Relaxed structures from a DFT study of N(CH3)3 adsorbed on Al/Cu-terminated η2-CuAl(001) (axes b < c < a)

They can include metastable forms and reference structures, such as a clean host or a free molecule. Learned potentials proposed many of the starting structures, and made any amorphous part.

A slab (Al60C3Cu55H9N), relaxed in rev-vdW-DF2 with the first 80 atoms held:
128
Lattice="11.861 0 0 -5.7262 10.3872 0 0 0 27.5" pbc="T T F"
Al 3.222 1.439 6
Cu 5.719 1.651 6.026
Al -0.295 3.516 6
Cu 2.202 3.728 6.026
Al 8.048 5.594 6
Cu -1.315 5.806 6.026
Al 4.531 7.671 6
Cu 7.028 7.883 6.026
Al 1.013 9.749 6
Cu 3.511 9.961 6.026
Al 8.217 1.863 6.053
Al 4.699 3.94 6.053
Al 1.182 6.018 6.053
Al -2.335 8.095 6.053
Al 6.008 10.173 6.053
Cu 1.074 1.818 7.314
Cu 9.417 3.895 7.314
Cu 5.9 5.973 7.314
Cu 2.382 8.05 7.314
Cu -1.135 10.128 7.314
Cu 10.333 1.429 7.399
Cu 6.815 3.507 7.399
Cu 3.298 5.584 7.399
Cu -0.219 7.662 7.399
Cu -3.737 9.739 7.399
Al 5.745 1.694 8.638
Al 2.228 3.772 8.638
Al -1.29 5.849 8.638
Al 7.054 7.926 8.638
Al 3.536 10.004 8.638
Al 2.954 0.985 8.86
Al -0.563 3.063 8.86
Al 7.78 5.14 8.86
Al 4.263 7.217 8.86
Al 0.745 9.295 8.86
Al 0.163 0.276 9.083
Al 8.507 2.353 9.083
Al 4.989 4.431 9.083
Al 1.472 6.508 9.083
Al -2.046 8.586 9.083
Cu 7.436 0.541 10.321
Cu 3.919 2.618 10.321
Cu 0.401 4.696 10.321
Cu -3.116 6.773 10.321
Cu 5.227 8.851 10.321
Cu 4.834 0.152 10.406
Cu 1.317 2.229 10.406
Cu -2.201 4.307 10.406
Cu 6.143 6.384 10.406
Cu 2.625 8.462 10.406
Al 9.552 0.107 11.668
Cu 0.189 0.319 11.694
Al 2.686 0.531 11.72
Al 6.035 2.185 11.668
Cu 8.532 2.397 11.694
Al -0.832 2.608 11.72
Al 2.517 4.262 11.668
Cu 5.015 4.474 11.694
Al 7.512 4.686 11.72
Al -1 6.34 11.668
Cu 1.497 6.551 11.694
Al 3.995 6.763 11.72
Al -4.518 8.417 11.668
Cu -2.02 8.629 11.694
Al 0.477 8.841 11.72
Cu 7.404 0.486 12.982
Cu 3.886 2.564 12.982
Cu 0.369 4.641 12.982
Cu -3.148 6.718 12.982
Cu 5.195 8.796 12.982
Cu 4.802 0.097 13.067
Cu 1.284 2.175 13.067
Cu -2.233 4.252 13.067
Cu 6.111 6.33 13.067
Cu 2.593 8.407 13.067
Al 0.214 0.362 14.305
Al 8.557 2.44 14.305
Al 5.04 4.517 14.305
Al 1.523 6.595 14.305
Al -1.995 8.672 14.305
Al 5.78 1.769 14.533
Al -1.241 5.916 14.533
Al 7.091 7.99 14.545
Al 3.574 10.067 14.546
Al 2.253 3.815 14.575
Al 3.007 1.023 14.746
Al -0.556 3.127 14.745
Al 7.816 5.195 14.76
Al 4.295 7.271 14.766
Al 0.776 9.353 14.76
Cu 10.261 1.302 16.074
Cu 6.743 3.375 16.072
Cu 3.217 5.446 16.096
Cu -0.3 7.534 16.072
Cu -3.813 9.614 16.074
Cu 7.701 0.994 16.181
Cu 4.165 3.087 16.204
Cu 0.693 5.139 16.204
Cu -2.847 7.223 16.181
Cu 5.503 9.317 16.195
Al 5.454 5.208 17.044
Al 1.928 7.292 17.042
Al 0.631 1.069 17.089
Al 8.948 3.09 17.116
Al -1.614 9.328 17.117
Cu 3.058 1.171 17.247
Cu -0.451 3.244 17.247
Al 5.516 1.329 17.303
Cu 7.892 5.313 17.271
Al -1.499 5.473 17.304
Cu 4.375 7.407 17.276
Al 6.851 7.572 17.336
Cu 0.842 9.477 17.271
Al 3.324 9.655 17.337
Al 2.054 3.477 17.545
H 4.219 4.77 19.546
H 2.206 6.003 19.539
N 2.295 3.891 19.639
H 4.21 2.986 19.723
H 0.619 5.186 19.703
C 3.724 3.92 20.037
C 1.668 5.178 20.027
H 2.081 1.833 20.102
H 0.557 2.765 20.093
C 1.618 2.791 20.375
H 3.806 4.038 21.131
H 1.726 5.308 21.121
H 1.715 2.958 21.462

A slab (Al60C3Cu55H9N), relaxed in rev-vdW-DF2 with the first 80 atoms held:
128
Lattice="11.861 0 0 -5.7262 10.3872 0 0 0 27.5" pbc="T T F"
Al 3.222 1.439 6
Cu 5.719 1.651 6.026
Al -0.295 3.516 6
Cu 2.202 3.728 6.026
Al 8.048 5.594 6
Cu -1.315 5.806 6.026
Al 4.531 7.671 6
Cu 7.028 7.883 6.026
Al 1.013 9.749 6
Cu 3.511 9.961 6.026
Al 8.217 1.863 6.053
Al 4.699 3.94 6.053
Al 1.182 6.018 6.053
Al -2.335 8.095 6.053
Al 6.008 10.173 6.053
Cu 1.074 1.818 7.314
Cu 9.417 3.895 7.314
Cu 5.9 5.973 7.314
Cu 2.382 8.05 7.314
Cu -1.135 10.128 7.314
Cu 10.333 1.429 7.399
Cu 6.815 3.507 7.399
Cu 3.298 5.584 7.399
Cu -0.219 7.662 7.399
Cu -3.737 9.739 7.399
Al 5.745 1.694 8.638
Al 2.228 3.772 8.638
Al -1.29 5.849 8.638
Al 7.054 7.926 8.638
Al 3.536 10.004 8.638
Al 2.954 0.985 8.86
Al -0.563 3.063 8.86
Al 7.78 5.14 8.86
Al 4.263 7.217 8.86
Al 0.745 9.295 8.86
Al 0.163 0.276 9.083
Al 8.507 2.353 9.083
Al 4.989 4.431 9.083
Al 1.472 6.508 9.083
Al -2.046 8.586 9.083
Cu 7.436 0.541 10.321
Cu 3.919 2.618 10.321
Cu 0.401 4.696 10.321
Cu -3.116 6.773 10.321
Cu 5.227 8.851 10.321
Cu 4.834 0.152 10.406
Cu 1.317 2.229 10.406
Cu -2.201 4.307 10.406
Cu 6.143 6.384 10.406
Cu 2.625 8.462 10.406
Al 9.552 0.107 11.668
Cu 0.189 0.319 11.694
Al 2.686 0.531 11.72
Al 6.035 2.185 11.668
Cu 8.532 2.397 11.694
Al -0.832 2.608 11.72
Al 2.517 4.262 11.668
Cu 5.015 4.474 11.694
Al 7.512 4.686 11.72
Al -1 6.34 11.668
Cu 1.497 6.551 11.694
Al 3.995 6.763 11.72
Al -4.518 8.417 11.668
Cu -2.02 8.629 11.694
Al 0.477 8.841 11.72
Cu 7.404 0.486 12.982
Cu 3.886 2.564 12.982
Cu 0.369 4.641 12.982
Cu -3.148 6.718 12.982
Cu 5.195 8.796 12.982
Cu 4.802 0.097 13.067
Cu 1.284 2.175 13.067
Cu -2.233 4.252 13.067
Cu 6.111 6.33 13.067
Cu 2.593 8.407 13.067
Al 0.214 0.362 14.305
Al 8.557 2.44 14.305
Al 5.04 4.517 14.305
Al 1.523 6.595 14.305
Al -1.995 8.672 14.305
Al 5.782 1.757 14.546
Al 2.266 3.836 14.544
Al -1.255 5.923 14.534
Al 3.585 10.072 14.532
Al 7.08 7.97 14.575
Al 7.832 5.177 14.745
Al 4.27 7.282 14.747
Al 2.985 1.04 14.766
Al -0.532 3.12 14.76
Al 0.782 9.35 14.76
Cu 10.253 1.302 16.072
Cu 6.739 3.382 16.074
Cu 3.226 5.457 16.073
Cu -0.291 7.529 16.073
Cu -3.818 9.602 16.096
Cu 7.705 0.992 16.181
Cu 4.194 3.085 16.195
Cu 0.666 5.149 16.181
Cu -2.868 7.243 16.205
Cu 5.519 9.293 16.204
Al 0.619 1.056 17.047
Al -1.578 9.366 17.038
Al 8.939 3.096 17.115
Al 5.458 5.224 17.089
Al 1.914 7.244 17.117
Cu 7.886 5.326 17.245
Cu 4.376 7.398 17.249
Cu 3.066 1.175 17.275
Al 5.543 1.342 17.338
Cu -0.466 3.244 17.271
Al 2.015 3.423 17.335
Al -1.518 5.484 17.306
Cu 0.859 9.468 17.271
Al 3.327 9.627 17.302
Al 6.88 7.633 17.545
H -2.88 9.069 19.527
N 7.133 8.041 19.639
H -4.985 10.142 19.556
H -2.749 7.285 19.675
H 5.364 9.202 19.753
C -3.299 8.175 20.012
H 7.083 5.969 20.082
H 5.493 6.784 20.113
C 6.418 9.274 20.052
C 6.555 6.887 20.375
H -3.205 8.282 21.107
H 6.493 9.402 21.145
H 6.659 7.05 21.461
